Simulation summary

Formula & Symmetry & Functional & Result \\
\hline
LaSbO3 & P2_1/m & r²SCAN+rVV10 & nearest neighbours (Sb–O) 1.97 Å; nearest neighbours (La–O) 2.47 Å \\
MnNiRhGa & F-43m & r2SCAN & nearest neighbours (Mn–Ni) 2.56 Å; nearest neighbours (Mn–Rh) 2.56 Å; nearest neighbours (Ni–Ga) 2.56 Å \\